octalithium plumbate in R-3, rhombohedral by r²SCAN => electron effective mass m* 0.77 m0
AmCl4 in P-1, triclinic by r2SCAN+rVV10 => 6d-projected electron count per Am site in the occupied bands 1.7, 5f-projected electron count per Am site in the occupied bands 6.2, americium 5f band centre (filled states only, valence band top at zero) -0.84 eV, 3p-projected electron count per Cl site in the occupied bands 5.2, chlorine 3p band centre (filled states only, valence band top at zero) -2.84 eV
Sr2CoAsN in P4/mmm, tetragonal by r²SCAN => calculated energy band gap 0.00 eV
Tb4Co3Ga16 in P4/mmm, tetragonal by r²SCAN => ρ × λ (worst axis) 101 ×10⁻¹⁶ Ω m²